Simulation summary

We ran ωB97X-D3(BJ) on the ligand redistribution IrCl3(g) + Al(C2H5)3(g) → Ir(C2H5)Cl2(g) + Al(C2H5)2Cl(g) (remark: a species has a lower, rearranged form) and found that its new Ir–C bond length in the first product is 2.02 Å, its Mayer bond order of the first product's new iridium–carbon bond is 0.98 and its Hirshfeld partial charge on the Ir atom of the first product is 0.24 e.